Calculated properties

Within rev-vdW-DF2//r2SCAN+rVV10, the etch step Cl(g) → Cl (on its neighbour Si), with the surface's Ge-Si (the named bond) parted (the first reaction of Cl• near the Ge-Si dimer bond of (*Si)2(*SiCl)GeCl; Ge in place of the reacting Si atom) on Si(100)-(2×1) surface with every surface dimer terminated by one Cl per atom (periodic surface cell, 1.18 nm² in area) (remark: not checked against measurements; without the halogen atom's spin-orbit coupling) is found to have an adsorption energy before reaction (negative if bound) of -0.47 eV.
The etch step (*O)3Si(CH3) + HCl(g) → (*O)2SiCl(CH3) + *OH (HCl breaking the Si-O back bond) on amorphous SiO2 with 4.1 Si-CH3 per nm² (at the Si that starts bonded to O at 1.62, O at 1.64, O at 1.67 and C at 1.85 Å, whose 1.62 Å bond breaks, 1.45 nm² cell) was studied in HSE06-D3(BJ)//r2SCAN+rVV10 with a CCSD(T) cluster correction (remark: not checked against measurements; one patch of a glass that a learned potential made; one site of one small amorphous model), where its adsorption energy before reaction (negative if bound) equals -0.30 eV.